SrCa(O2)2 (space group C2) was studied in r2SCAN+rVV10, where its ΔH_f equals -2.17 eV atom⁻¹.

Within r2SCAN meta-GGA, Cu7Ag3 (space group P4/mmm) is found to have a ΔH_f of 0.05 eV atom⁻¹.

PrRhBr (space group P-3m1) was studied in r2SCAN+D4, where its ΔH_f equals -1.34 eV atom⁻¹.

Within r2SCAN meta-GGA, Sr3MnRuO7 (space group Cmcm) is found to have a ΔH_f of -2.46 eV atom⁻¹.